(10-10)-oriented B2 Pt3 surface [R-3c], 3.4 Å film; PBEsol; surface energy: 1.6 J/m²
(001)-oriented Pb1 Se2 Sn1 surface [P4/nmm], 12.1 Å film; PET-MAD-S 1.6 (machine-learned potential); surface energy: 0.2 J/m²
Li2GeS3 (lithium metathiogermanate) [Imm2]; r2SCAN; mean electron mass: 0.44 electron masses
Ni1 Rh4 Sb3 Sr2 [P-4m2], neutral Sr-site vacancy, 30-atom cell, from the pure elements; HSE06 (remark: doubtful: it includes the strain energy of another functional's geometry); defect formation energy: 2.9 eV